DFT results

Mg4In3 [Immm], (110) surface
functional: r2SCAN meta-GGA
surface energy: 0.50 J m⁻²

NaTl [Cmcm], (110) surface
functional: r2SCAN+rVV10
surface energy: 0.38 J m⁻²

SrZnSnSe4 [Fdd2], (110) surface
functional: r2SCAN+rVV10
surface energy: 0.51 J m⁻²

Fe₂NiB(301) slab [I4̄, no. 82]
functional: r2SCAN meta-GGA
surface energy: 2.58 J m⁻²

Pt₅B₂(111) slab [C2/m, no. 12]
functional: r2SCAN meta-GGA
surface energy: 1.22 J m⁻²

CuBe₂GaSe₄(110) slab [I4̄2m, no. 121]
functional: r2SCAN meta-GGA
surface energy: 0.48 J m⁻²

Sc₂SeS₂(0001) slab [P3̄m1, no. 164]
functional: r2SCAN+rVV10
surface energy: 0.17 J m⁻²

Rb₂Mn₃O₄(110) slab [C2/c, no. 15]
functional: r2SCAN meta-GGA
surface energy: 0.36 J m⁻²

Hf₂AlGe₃(100) slab [Amm2, no. 38]
functional: r2SCAN meta-GGA
surface energy: 1.53 J m⁻²

MgNiTe2 [P-3m1], (20-21) surface
functional: r2SCAN meta-GGA
surface energy: 0.49 J m⁻²

In₄As₃Se(110) slab [I4̄2m, no. 121]
functional: r2SCAN+rVV10
surface energy: 0.60 J m⁻²

Tb₄N₃(100) slab [I4/mmm, no. 139]
functional: r2SCAN meta-GGA
surface energy: 1.02 J m⁻²

ScTi5N4 [C2/m], (100) surface
functional: r2SCAN meta-GGA
surface energy: 1.70 J m⁻²

HfIrAl₅(113) slab [P4/mmm, no. 123]
functional: r2SCAN meta-GGA
surface energy: 1.60 J m⁻²

antiperovskite Ho₃InN(100) slab
functional: r2SCAN meta-GGA
surface energy: 1.23 J m⁻²

Nb₂C(010) slab [Pbcn, no. 60]
functional: r2SCAN meta-GGA
surface energy: 3.06 J m⁻²